First-principles data

LAK on r²SCAN geometries gives SiGe:Sn (F-43m, N_Sn = 7.3×10²⁰ cm⁻³, 3.12% of Ge sites) (neutral dopants arranged periodically in an ordered alloy, fixed undoped r2SCAN cell, without spin-orbit interaction) (remark: not checked against measurements) a position of the L conduction-band minimum relative to E_c before doping of 0.451 eV and a shift of the L-point conduction band valley relative to E_C after doping of 0.020 eV.
TASK on r²SCAN geometries gives SiGe (F-43m) with Tl on 3.12% of the Si sites (7.3×10²⁰ cm⁻³) (ordered alloy, periodic array of neutral dopants, at the undoped r2SCAN lattice, no spin-orbit coupling) (remark: not checked against measurements) a position of the L conduction-band minimum relative to E_c before doping of 0.541 eV and a shift of the L-point conduction band valley relative to E_C after doping of 0.004 eV.
DFT (r2SCAN) predicts that SiGe:B (F-43m, N_B = 7.3×10²⁰ cm⁻³, 3.12% of Ge sites) (neutral dopants arranged periodically in an ordered alloy, fixed undoped r2SCAN cell, without spin-orbit interaction) (remark: not checked against measurements) has a position of the L conduction-band minimum relative to E_c before doping of 0.421 eV and a shift of the L-point conduction band valley relative to E_C after doping of -0.014 eV.
HSE06 on r²SCAN geometries gives GaAs (F-43m) with 6.25% of the As atoms replaced by Bi (1.4×10²¹ cm⁻³) (periodic dopants in the neutral charge state, lattice vectors of the r2SCAN-relaxed undoped host, spin-orbit effects omitted) (remark: not checked against measurements) a position of the L conduction-band minimum relative to E_c before doping of 0.414 eV and a shift of the L-point conduction band valley relative to E_C after doping of -0.019 eV.
LAK on r²SCAN geometries predicts that SiGe:Al (F-43m, N_Al = 3.7×10²⁰ cm⁻³, 1.56% of Si sites) (neutral dopants arranged periodically in an ordered alloy, fixed undoped r2SCAN cell, without spin-orbit interaction) (remark: not checked against measurements) has a position of the L conduction-band minimum relative to E_c before doping of 0.451 eV and a shift of the L-point conduction band valley relative to E_C after doping of -0.001 eV.
DFT (r2SCAN) gives GaAs:Cd (F-43m, N_Cd = 3.4×10²⁰ cm⁻³, 1.56% of Ga sites) (periodic dopants in the neutral charge state, lattice vectors of the r2SCAN-relaxed undoped host, spin-orbit effects omitted) (remark: not checked against measurements) a position of the L conduction-band minimum relative to E_c before doping of 0.410 eV and a shift of the L-point conduction band valley relative to E_C after doping of 0.000 eV.
TASK on r²SCAN geometries predicts that SiGe:B (F-43m, N_B = 3.7×10²⁰ cm⁻³, 1.56% of Ge sites) (neutral dopants arranged periodically in an ordered alloy, fixed undoped r2SCAN cell, without spin-orbit interaction) (remark: not checked against measurements) has a position of the L conduction-band minimum relative to E_c before doping of 0.541 eV and a shift of the L-point conduction band valley relative to E_C after doping of -0.012 eV.
TASK on r²SCAN geometries predicts that SiGe:In (F-43m, N_In = 8.7×10²⁰ cm⁻³, 3.7% of Si sites) (neutral dopants arranged periodically in an ordered alloy, fixed undoped r2SCAN cell, without spin-orbit interaction) (remark: not checked against measurements) has a position of the L conduction-band minimum relative to E_c before doping of 0.541 eV and a shift of the L-point conduction band valley relative to E_C after doping of 0.002 eV.
HSE06 on r²SCAN geometries predicts that GaAs (F-43m) with Ge on 6.25% of the Ga sites (1.4×10²¹ cm⁻³) (periodic array of neutral dopants, at the undoped r2SCAN lattice, no spin-orbit coupling) (remark: not checked against measurements) has a position of the L conduction-band minimum relative to E_c before doping of 0.414 eV and a shift of the L-point conduction band valley relative to E_C after doping of 0.113 eV.
LAK on r²SCAN geometries gives SiGe:B (F-43m, N_B = 3.7×10²⁰ cm⁻³, 1.56% of Si sites) (neutral dopants arranged periodically in an ordered alloy, fixed undoped r2SCAN cell, without spin-orbit interaction) (remark: not checked against measurements) a position of the L conduction-band minimum relative to E_c before doping of 0.451 eV and a shift of the L-point conduction band valley relative to E_C after doping of -0.016 eV.
DFT (r2SCAN) predicts that GaAs:Zn (F-43m, N_Zn = 8.1×10²⁰ cm⁻³, 3.7% of Ga sites) (periodic dopants in the neutral charge state, lattice vectors of the r2SCAN-relaxed undoped host, spin-orbit effects omitted) (remark: not checked against measurements) has a position of the L conduction-band minimum relative to E_c before doping of 0.410 eV and a shift of the L-point conduction band valley relative to E_C after doping of 0.003 eV.
DFT (r2SCAN) gives GaAs (F-43m) with Zn on 3.12% of the Ga sites (6.9×10²⁰ cm⁻³) (periodic array of neutral dopants, at the undoped r2SCAN lattice, no spin-orbit coupling) (remark: not checked against measurements) a position of the L conduction-band minimum relative to E_c before doping of 0.409 eV and a shift of the L-point conduction band valley relative to E_C after doping of 0.001 eV.